DFT results

Compound & System & Theory & Result \\
\hline
clean Si(001)-2×1 & reaction NH3(g) → NH2* + H* (dissociative adsorption) at facing atoms of two dimer rows (bare Si and bare Si), 2.36 nm² cell & r2SCAN+rVV10 & change in the cell's outward dipole (at the transition state, from the surface before the step) 0.37 e Å; Hirshfeld charge of the reacting N atom (at the transition state) -0.19 e; Hirshfeld charge of the reacting H atom (at the transition state) 0.02 e \\
α-cristobalite SiO$_{2}$(101) surface with 4.9 single silanols/nm² & etch step (*O)SiF3 + PF3(g) → *OPF2 + SiF4(g) (PF3 breaking the last Si-O back bond; once the site has reacted with 2 HF), cell area 1.63 nm² & r2SCAN+rVV10 & change in the cell's outward dipole (after the step, with any gaseous product gone, from the surface before the step) 0.06 e Å \\